an As dangling bond (backed by one As, one Ga and one In) with added NH2 near the interface of Al2O3 on As-terminated In0.5Ga0.5As(001), 1.3 Å into the In0.5Ga0.5As from interface 2, the lower As-terminated (001) face of In0.5Ga0.5As against Al2O3 by DFT-HSE06 (remark: one site in one model; the site was built around H, so may be tight; a lower structure may be missing; the passivant also bonds to other atoms; the defect moves or rebonds away from this site; its depth differs with its charge; not checked against measurements) → free-radical NH$_{2}$ binding energy (positive for binding), total charge -1 unchanged 1.96 eV
Si dangling bond (backed by two O and one Si) with added NH2 near the interface of SiO2 on Si(001) (model 2), 0.9 angstroms inside the SiO$_{2}$ (amorphous) from interface 1 by DFT-r2SCAN (remark: one site in one model; a nearby site is lower; a lower state of another sort isn't counted; the site was built around H, so may be tight; a lower structure may be missing; its depth differs with its charge; not checked against measurements) → free-radical NH$_{2}$ binding energy (positive for binding), total charge 0 unchanged 4.36 eV